Simulation summary

- Cs4MnAs2S8 (#2): HSE06 E_form -0.91 eV per atom
- PNO5 (#19): r²SCAN+rVV10 E_form -1.16 eV per atom